HSE06 ΔSCF on r²SCAN geometries predicts that Ir at an interstitial site (Ir_i) in beta-silicon nitride in P63/m (charge -1, atom: Ir with 4 N at 2.15 to 2.78 Å and 4 Si at 2.29 to 2.72 Å, part of the defect) (remark: such values missed their lab check, which had only other elements; the frozen core may make Ir's shifts too large) has an Ir 4f BE shift referenced to the Ir_i defect with charge -3 of 1.05 eV.